First-principles data

Within r2SCAN+rVV10, P31c Si3N4(10-10) on P21/m Bi2In4S9(100), fit 2 is found to have a work of separation of 0.828 J m-2, a d_min (film–substrate) of 2.05 Å and an interfacial dipole energy of 0.224 eV.
Within r2SCAN+rVV10, cubic Pt(110) on a tetragonal AlInAs2(112) [zincblende (110)] substrate, coincidence cell 3 (remark: this method failed a lab check: work of separation) is found to have a work of separation of 3.13 J m-2.
Within r2SCAN+rVV10, Cmc21 Si2N2O(110) on P42/mnm GeO2(100) is found to have a work of separation of 1.30 J m-2, a d_min (film–substrate) of 1.70 Å and an interfacial dipole energy of 0.238 eV.
Within r2SCAN+rVV10, P3121 Se(10-10) on I4/mmm Ba2SnO4(001) is found to have a work of separation of 0.495 J m-2, a d_min (film–substrate) of 1.95 Å and an interfacial dipole energy of 1.98 eV.
a film of Zn(0001) on quartz-type SiO2(0001) was studied in r2SCAN+rVV10 (remark: this method failed a lab check: a work of adhesion's change between two substrates), where its work of separation equals 0.260 J m-2, its min(W_sep, 2γ_metal) equals 0.258 J m-2 and its contact angle equals 124 °.
Within r2SCAN+rVV10, Fm-3m PbTe(100) on I41/amd ZrSiO4(110) is found to have a work of separation of 0.343 J m-2, a d_min (film–substrate) of 2.87 Å and an interfacial dipole energy of 0.0725 eV.
cubic Li(100) on a tetragonal WB(001) substrate was studied in r2SCAN+rVV10, where its work of separation equals 2.23 J m-2, its d_min (film–substrate) equals 2.22 Å and its ΔΦ (Li relative to WB) equals -1.59 eV.
Within r2SCAN+rVV10, rhombohedral PrAlO3(0001) on a rhombohedral Al2O3(01-12) substrate is found to have a work of separation of 1.94 J m-2, a d_min (film–substrate) of 1.85 Å and an interfacial dipole energy of -1.85 eV.